Computed values

[rev-vdW-DF2] 5-layer InSe stack in AbbA BccB AbbA BccB AbbA stacking order, sites labeled bottom to top, uppercase for anions and lowercase for cations (remark: not checked against measurements; sensitive to the choice of valence shells): interlayer binding energy (per interface) = 15.87 meV/Å²
[LDA] Ga2SeTe (GaSe structure) bilayer, layers ordered Se-Ga-Ga-Te then Te-Ga-Ga-Se going up, under AbbA BccB → AbbA CaaC sliding, sites labeled bottom to top, uppercase for anions and lowercase for cations (remark: not checked against measurements; the LDA lacks long-range dispersion): interlayer binding energy = 10.02 meV/Å²
[LDA] PtSSe(S-Pt-Se)/PtS2 on sliding AbC AcB → AbC BaC, PtSSe on top and its atoms listed from the bottom, sites labeled bottom to top, uppercase for anions and lowercase for cations, strained to the same lattice parameter (remark: not checked against measurements; the LDA lacks long-range dispersion): interlayer binding energy (in AbC AcB stacking) = 15.78 meV/Å²
[LDA] a parallel bilayer of Bi2Te3 sliding from AbCaB CaBcA to AbCaB AbCaB stacking, sites lettered from the bottom, anions in capitals (remark: not checked against measurements; the LDA lacks long-range dispersion): interlayer binding energy (in AbCaB CaBcA stacking) = 19.54 meV/Å²
[optB86b-vdW] a bilayer of GaSe-type GaInS2 (S-In-Ga-S from the bottom) on ZrS2 sliding from AbC AccA to AbC BaaB stacking, sites lettered from the bottom, anions in capitals, strained to a common lattice (remark: not checked against measurements; this method probably binds layers somewhat too strongly): interlayer binding energy (in AbC AccA stacking) = 20.52 meV/Å², sliding barrier (out of AbC AccA stacking) = 20.32 meV per unit cell, sliding barrier per area (out of AbC AccA stacking) = 1.725 meV/Å², sliding barrier (out of AbC BaaB stacking) = 6.70 meV per unit cell
[optB86b-vdW] a bilayer of GaSe-type Ga2SSe (Se-Ga-Ga-S from the bottom) on SnS2 sliding from AbC AbbA to AbC BccB stacking, sites lettered from the bottom, anions in capitals, strained to a common lattice (remark: not checked against measurements; sensitive to the choice of valence shells): interlayer binding energy (in AbC AbbA stacking) = 19.66 meV/Å², sliding barrier (out of AbC AbbA stacking) = 16.96 meV per unit cell, sliding barrier per area (out of AbC AbbA stacking) = 1.449 meV/Å², sliding barrier (out of AbC BccB stacking) = 14.58 meV per unit cell, peak interlayer shear stress (out of AbC AbbA stacking) = 341 MPa
[LDA] 4-layer stack of WSi2N4 in AbBcBbA BcCaCcB CaAbAaC BcCaCcB stacking, sites labeled bottom to top, uppercase for anions and lowercase for cations (remark: not checked against measurements; the LDA lacks long-range dispersion): interlayer binding energy (per interface) = 9.83 meV/Å²
[optB86b-vdW] a stack of α-In2Se3-type In2S3 (fourfold side up), α-In2Se3-type In2S3 (fourfold side down) and α-In2Se3-type In2S3 (fourfold side down) (bottom to top) in AcBbA BaAcB AbBcA stacking, sites lettered from the bottom, anions in capitals (remark: not checked against measurements; rough, as the gap is nearly or fully closed; this method probably binds layers somewhat too strongly): interlayer binding energy (per interface) = 19.31 meV/Å²
[rev-vdW-DF2] bilayer of α-In2Se3-type Ga2S3 (fourfold side down) on α-In2Se3-type Ga2S3 (fourfold side up) sliding from AcBbA BaAcB to AcBbA CbBaC stacking, sites labeled bottom to top, uppercase for anions and lowercase for cations (remark: not checked against measurements; this method probably binds layers somewhat too strongly): interlayer binding energy (in AcBbA CbBaC stacking) = 16.02 meV/Å²
[LDA] bilayer of GaSe-type Ga2SSe (S-Ga-Ga-Se from the bottom) on PtSe2 sliding from AbC AbbA to AbC BccB stacking, sites labeled bottom to top, uppercase for anions and lowercase for cations, strained to the same lattice parameter (remark: not checked against measurements; the LDA lacks long-range dispersion): interlayer binding energy (in AbC AbbA stacking) = 10.71 meV/Å²
[optB86b-vdW] a bilayer of ZrSSe (Se-Zr-S from the bottom) on SnSe2 sliding from AbC AbC to AbC BcA stacking, sites lettered from the bottom, anions in capitals, strained to a common lattice (remark: not checked against measurements; sensitive to the choice of valence shells): interlayer binding energy (in AbC AbC stacking) = 22.01 meV/Å², sliding barrier (out of AbC AbC stacking) = 27.05 meV per unit cell, sliding barrier per area (out of AbC AbC stacking) = 2.202 meV/Å², sliding barrier (out of AbC BcA stacking) = 7.06 meV per unit cell, peak interlayer shear stress (out of AbC AbC stacking) = 424 MPa
[rev-vdW-DF2] bilayer of SnSSe (Se-Sn-S from the bottom) on SnSSe (S-Sn-Se from the bottom) sliding from AbC AbC to AbC BcA stacking, sites labeled bottom to top, uppercase for anions and lowercase for cations (remark: not checked against measurements; sensitive to the choice of valence shells): interlayer binding energy (in AbC AbC stacking) = 18.16 meV/Å², sliding barrier (out of AbC AbC stacking) = 29.70 meV per unit cell, sliding barrier per area (out of AbC AbC stacking) = 2.428 meV/Å², sliding barrier (out of AbC BcA stacking) = 7.25 meV per unit cell, peak interlayer shear stress (out of AbC AbC stacking) = 458 MPa
[r2SCAN+rVV10] PtSSe(S-Pt-Se)/SnS2 on sliding AbC AcB → AbC BaC, PtSSe on top and its atoms listed from the bottom, sites labeled bottom to top, uppercase for anions and lowercase for cations, strained to the same lattice parameter (remark: not checked against measurements): interlayer binding energy (in AbC BaC stacking) = 17.28 meV/Å², sliding barrier (out of AbC BaC stacking) = 18.19 meV per unit cell, sliding barrier per area (out of AbC BaC stacking) = 1.594 meV/Å², sliding barrier (out of AbC AcB stacking) = 17.43 meV per unit cell, peak interlayer shear stress (out of AbC BaC stacking) = 403 MPa
[optB86b-vdW] van der Waals stack of 7 WSe2 sheets in the order AbA, BcB, CaC, AbA, BcB, CaC, AbA, sites labeled bottom to top, uppercase for anions and lowercase for cations (remark: not checked against measurements; sensitive to the choice of valence shells): interlayer binding energy (per interface) = 24.87 meV/Å²